Calculated properties

SnGe3Te4 in No. 160, neutral Ge antisite on the Sn site (Ge_{Sn}), 32-atom cell, μi = μi(pure element); SevenNet-l3i5 (machine-learned potential); formation energy: 0.32 eV
Mg2CdZn2O5 in R-3m, neutral H interstitial, 40-atom cell, from the pure elements; r2SCAN+D3(BJ); formation energy: 2.43 eV
Ge6S3SeTe2 in No. 6, neutral Te antisite on the Se site (Te_{Se}), 48-atom cell, μi = μi(pure element); DFT (PBEsol); formation energy: 0.45 eV
VW in No. 227, neutral C interstitial (C_{i}), V-rich environment, 32 atoms per supercell; DFT (PBEsol); formation energy: 0.39 eV
Mg5Ga4Al4 in No. 2, neutral vacant Mg site (Va_{Mg}) (4-fold site), 26-atom cell, μi = μi(pure element); r2SCAN meta-GGA; formation energy: 1.26 eV
Hf2Sn2S7Se in No. 6, neutral vacant S site (Va_{S}) (site 7 of 7), 24-atom cell, μi = μi(pure element); BEEF-vdW (remark: doubtful: it includes the strain energy of another functional's geometry); formation energy: 1.76 eV
PtNiCuAl3 in No. 156, neutral vacant Al site (Va_{Al}) (next to 6 Al, 3 Cu, 2 Ni and 3 Pt), 36-atom cell, μi = μi(pure element); PET-MAD-S 1.6 (machine-learned potential); formation energy: 1.02 eV
Co2PtCu5 in Cmmm, neutral C interstitial, 32-atom cell, from the pure elements; r2SCAN meta-GGA; formation energy: 1.24 eV
Ca2RhPt3 in No. 166, neutral C interstitial (C_{i}), 24-atom cell, μi = μi(pure element); PET-MAD-S 1.6 (machine-learned potential); formation energy: 1.79 eV
Au7Sb3 in No. 2, neutral vacant Au site (Va_{Au}) (site 1 of 4), Au-rich environment, 30 atoms per supercell; HSE06 hybrid DFT (remark: doubtful: it includes the strain energy of another functional's geometry); formation energy: -0.09 eV
CaIr2SiGe in No. 107, neutral vacant Ca site (Va_{Ca}), 25-atom cell, μi = μi(pure element); r2SCAN meta-GGA; formation energy: 3.54 eV
Ag9Ga2Sn in No. 123, neutral vacant Ga site (Va_{Ga}), 24-atom cell, μi = μi(pure element); r2SCAN meta-GGA (remark: doubtful); formation energy: 0.41 eV
Ca2Cu7Al3 in No. 10, neutral vacant Ca site (Va_{Ca}), 24-atom cell, μi = μi(pure element); MACE-MPA-0 (machine-learned potential); formation energy: 2.78 eV
Mn2FeTaO6 in No. 146, neutral Mn antisite on the Fe site (Mn_{Fe}), 40-atom cell, μi = μi(pure element); DFT (PBEsol); formation energy: -0.61 eV
In4Ga3As6Sb in No. 160, neutral vacant In site (Va_{In}) (site 4 of 4), 42-atom cell, μi = μi(pure element); DFT (PBEsol) (remark: doubtful); formation energy: 2.87 eV
TaNb3As2P2 in C2, neutral As vacancy (site 1 of 2), 32-atom cell, from the pure elements; DFT (PBEsol); formation energy: 4.13 eV
Lu5Rh3 in No. 193, neutral vacant Lu site (Va_{Lu}) (3-fold site), Rh-rich environment, 32 atoms per supercell; r2SCAN+SOC (remark: doubtful: it includes the strain energy of another functional's geometry); formation energy: 1.33 eV
AlB2P2As in No. 36, neutral vacant As site (Va_{As}), 72-atom cell, μi = μi(pure element); HSE06 hybrid DFT (remark: doubtful: it includes the strain energy of another functional's geometry); formation energy: 3.76 eV
Sc2InAl2N5 in No. 44, neutral In antisite on the Sc site (In_{Sc}) (site 2 of 2), 50-atom cell, μi = μi(pure element); MACE-MPA-0 (machine-learned potential); formation energy: 4.80 eV
Sn4PtS2Se8 in P3m1, neutral Se vacancy (site 7 of 8), 45-atom cell, from the pure elements; r2SCAN+rVV10; formation energy: 1.53 eV
Rh6In3B2Sn2 in No. 189, neutral vacant In site (Va_{In}), 26-atom cell, μi = μi(pure element); HSE06 hybrid DFT (remark: doubtful: it includes the strain energy of another functional's geometry); formation energy: 2.98 eV
PdAu4In2 in No. 65, neutral Pd antisite on the In site (Pd_{In}), 28-atom cell, μi = μi(pure element); HSE06 hybrid DFT (remark: doubtful: it includes the strain energy of another functional's geometry); formation energy: 0.62 eV
GeSi3C3Sn in No. 5, neutral vacant C site (Va_{C}) (site 4 of 4), 32-atom cell, μi = μi(pure element); DFT-LDA (remark: doubtful: it includes the strain energy of another functional's geometry); formation energy: 2.13 eV
Nb6Si5 in No. 15, neutral vacant Si site (Va_{Si}) (next to 8 Nb and 2 Si), Si-rich environment, 44 atoms per supercell; DFT (PBEsol); formation energy: 3.03 eV